Computed values

MoN2V (P-3m1, #164) by DFT-PBEsol -> (ρλ)_ab 6.324 10⁻¹⁶ Ω m², bulk resistivity × MFP, c direction 8.743 10⁻¹⁶ Ω m²
Pd3Zn (P-6m2, #187) by DFT-PBEsol -> (ρλ)_ab 7.218 10⁻¹⁶ Ω m², bulk resistivity × MFP, c direction 14.70 10⁻¹⁶ Ω m²